Simulation summary

- low quartz (SiO$_{2}$), hydrogen-phosphorus pair (H$_\text{i}$–P$_\text{Si}$), charge +1, spin 1/2, about C1 symmetry, nucleus: O with 1 P at 1.55 Å and 1 Si at 1.68 Å, 1.55 Å from the atom with the most spin: HSE06 hybrid DFT (remark: this charge is never the stable one) principal component of A(¹⁷O) with the smallest absolute value -3.12 MHz, intermediate-magnitude principal value of the ¹⁷O hyperfine tensor -4.10 MHz, ¹⁷O principal hyperfine coupling constant (largest in magnitude) -63.9 MHz, A$_{iso}$^core(¹⁷O) 15.9 MHz